Calculated properties

## rhombohedral AsInSeZn in R3m, no. 160
G0W0 from r2SCAN results
calculated G0W0 band gap: 1.16 eV

## orthorhombic BiO4Sc in Cmmm, no. 65, against: Si
G0W0 from r2SCAN results
calculated G0W0 band gap: 1.97 eV

## tetragonal As2Mg in I4_122, no. 98
G0W0 from r2SCAN results
calculated G0W0 band gap: 1.72 eV

## orthorhombic La2O4Sr in Pnma, no. 62
G0W0 from r2SCAN results
calculated G0W0 band gap: 5.27 eV

## orthorhombic AlNOZn in Pmc2_1, no. 26
G0W0 from r2SCAN results
calculated G0W0 band gap: 4.08 eV

## monoclinic LiC6O5N2H5 in P2_1/m, no. 11
G0W0 from r2SCAN results
calculated G0W0 band gap: 5.49 eV

## orthorhombic CdSeTe4Zn4 in Imm2, no. 44
G0W0 from r2SCAN results
calculated G0W0 band gap: 2.25 eV

## weberite-type La3TaO7 in Cmcm
G0W0 from r2SCAN results
calculated G0W0 band gap: 5.62 eV
measured: band gap = 4.6 eV (orthorhombic weberite)

## tetragonal Al2Te4Zn in I-4, no. 82
G0W0 from r2SCAN results
calculated G0W0 band gap: 2.96 eV

## CaGaH5 in P21
G0W0 from r2SCAN results
calculated G0W0 band gap: 6.78 eV

## tetragonal Ba2HSb in P4/nmm, no. 129
G0W0 from r2SCAN results
calculated G0W0 band gap: 1.50 eV

## monoclinic GeSnTe2 in Pm, no. 6
G0W0 from r2SCAN results
calculated G0W0 band gap: 0.28 eV

## Rb2HgTe2 in Ibam
G0W0 from r2SCAN results
calculated G0W0 band gap: 2.54 eV

## hexagonal Br6NbO4Pr3 in P6_3/m, no. 176
G0W0 from r2SCAN results
remark: 4f levels left out
calculated G0W0 band gap: 4.54 eV

## HgAs2O6 in P-31m
G0W0 from r2SCAN results
calculated G0W0 band gap: 3.12 eV

## monoclinic I3Sc2 in C2/m, no. 12
G0W0 from r2SCAN results
calculated G0W0 band gap: 1.09 eV

## scheelite-type NaO4Tc
G0W0 from r2SCAN results
calculated G0W0 band gap: 5.31 eV

## orthorhombic AsBiCd2O6 in Cmc2_1, no. 36
G0W0 from r2SCAN results
calculated G0W0 band gap: 3.82 eV

## monoclinic Na2O3Te in P2_1/c, no. 14
G0W0 from r2SCAN results
calculated G0W0 band gap: 5.44 eV

## tetragonal Ba4Bi2O in I4mm, no. 107
G0W0 from r2SCAN results
calculated G0W0 band gap: 1.40 eV

## tetragonal BeO2Zn in I-42d, no. 122
G0W0 from r2SCAN results
calculated G0W0 band gap: 5.51 eV

## tetragonal CdMgSe4Zn2 in I-42m, no. 121
G0W0 from r2SCAN results
calculated G0W0 band gap: 2.82 eV

## tetragonal Cd2MgTe4Zn in I-4, no. 82
G0W0 from r2SCAN results
calculated G0W0 band gap: 2.35 eV

## scheelite-type MoO4Sr
G0W0 from r2SCAN results
calculated G0W0 band gap: 6.18 eV

## fergusonite LuNbO4 in C2/c, no. 15
G0W0 from r2SCAN results
calculated G0W0 band gap: 5.69 eV

## orthorhombic Al5BO9 in Cmc2_1, no. 36
G0W0 from r2SCAN results
calculated G0W0 band gap: 8.33 eV

## tetragonal NO2RaTa in P4/mmm, no. 123
G0W0 from r2SCAN results
calculated G0W0 band gap: 1.41 eV

## CaSn4Te5 in I4/mmm
G0W0 from r2SCAN results
calculated G0W0 band gap: 0.63 eV

## cristobalite-type AsBO4 in I-4, no. 82
G0W0 from r2SCAN results
calculated G0W0 band gap: 8.30 eV

## orthorhombic B2BeC2 in Pmmn, no. 59
G0W0 from r2SCAN results
calculated G0W0 band gap: 1.34 eV

## Sr3Ga3N5 in P-1
G0W0 from r2SCAN results
calculated G0W0 band gap: 2.81 eV

## LiTl3O2 in C2/m
G0W0 from r2SCAN results
calculated G0W0 band gap: 1.43 eV